r²SCAN gives orthorhombic K₃LiO₇P₂ (space group C222₁) (remark: signs depend on the cell's orientation) a lattice contribution to the linear electro-optic coefficient r41 of 0.31 pm/V, a lattice contribution to the linear electro-optic coefficient r52 of -0.17 pm/V and a lattice contribution to the linear electro-optic coefficient r63 of 0.18 pm/V.